CH3OH(ads) → CH3O(ads) + H(ads) on Mo(110) at a CO precoverage of 7.1 nm⁻², cell cross-section 1.12 nm^2
functional: harmonic transition-state theory on optB88-vdW//rev-vdW-DF2
remark: the same calculation in rev-vdW-DF2 missed its lab check on clean surfaces' barriers; the barrier may be too high, as the path starts above the reactants' lowest state
log10 of the forward rate constant in s⁻¹ (200 °C): 9.1
log10 of the forward rate constant in s⁻¹ (300 °C): 9.9
log10 of the forward rate constant in s⁻¹ (400 °C): 10.4
log10 of the backward rate constant in s⁻¹ (300 °C, per site at unit coverages): 0.0

a-InZnO (In:Zn = 5:1), In atom (bonded to 5 O; to 6 O without the defect; 2.28 Å from the defect) at an O vacancy (charge 0; the missing O was bonded to 4 In; nearest metals In at 1.9 Å, In at 1.9 Å, In at 2.3 Å, In at 2.4 Å and In at 3.8 Å)
functional: r2SCAN meta-GGA
remark: not checked against measurements; a learned potential made the glass; it may ionize in a larger cell; with the core hole its sign may differ
initial-state In 1s binding-energy shift (relative to its element's mean in the defect-free film): 0.38 eV
initial-state In 1s binding-energy shift (relative to the same atom without the defect): 0.51 eV

adsorbate-free In2O3(111) (bixbyite), ligand transfer O* + TaF5 → O-TaF4* + F*, which hands F to a top In atom (originally bonded to 5 O), 1.78 nm^2 surface supercell
functional: ωB97M-V//r2SCAN+rVV10
remark: not checked against measurements; a higher saddle may lie on the way; the barrier may be largely the molecule's release from another site; the ligand ends on another atom
activation barrier (from the adsorbed state): 1.23 eV
transition-state energy (relative to the separated reactants): -1.75 eV
reverse barrier: 0.59 eV
overall barrier (largest rise from any state to a later one): 1.23 eV

interstitial H in a non-crystalline In-Ga-Sn mixed oxide (In:Ga:Sn = 4:1:1 by moles of metal), model 3 (155 atoms/cell)
functional: HSE06 (relaxed in HSE06)
remark: a learned potential made the glass; the activation energy is too high, to judge by measurements on In-Ga-Zn oxides; the highest saddle's energy is only estimated
long-range migration barrier from the deepest site (charge +1): 1.32 eV

the gas-phase dissociative electron attachment e⁻ + Ti(GeH3)(NMe2)3 → Ti(NMe2)3 + GeH3⁻
functional: r2SCAN-D4//ωB97X-D3(BJ)
remark: not checked against measurements
thermochemical threshold energy at 0 K: 0.97 eV

hydroxylated HfO2 (monoclinic) (-111), 2.3 terminal + 2.3 bridging OH/nm^2, reaction Fe(CO)5 → Fe(CO)4* + CO (neutral ligand's displacement), periodic surface cell, 1.31 nm²
functional: ωB97M-V//r2SCAN+rVV10
remark: not checked against measurements; its electronic state is in doubt
activation barrier (from the adsorbed state): 1.53 eV
transition-state energy (relative to the separated reactants): 0.59 eV
reverse barrier (from the adsorbed products): 0.85 eV

a single Au adatom at an A step (with a square microfacet) of Hf(0001)
functional: transition-state theory on PBEsol
remark: the same calculation in r2SCAN+rVV10 missed its lab check on barriers
rate per path of hopping on the terrace (25 °C): 7.5e+07 s⁻¹
rate per path of hopping on the terrace (100 °C): 5.4e+08 s⁻¹
rate per path of hopping on the terrace (250 °C): 5.2e+09 s⁻¹
rate per path of hopping on the terrace (400 °C): 1.8e+10 s⁻¹

the second transition state in the aqueous oxidation of the Ge-Ge bond of Ge(GeH3)(OH)2-GeH3 (a cluster model of germanium) by peracetic acid, 3 further explicit waters, etchant at 1 mol/L, multistep oxidation; at this point: 2 Ge-O bonds form, Ge-Ge breaks and O-O breaks
functional: ωB97M-V/SMD//B3LYP-D4
remark: probably too high, as this functional overestimates saddles with a long O-O bond
Ge-Ge Wiberg bond order (bond to the leaving group): 0.65
intrinsic atomic orbital charge on the central Ge: 0.99 e
intrinsic atomic orbital charge on the leaving Ge: 0.33 e
Ge-O Wiberg bond order (forming bond): 0.06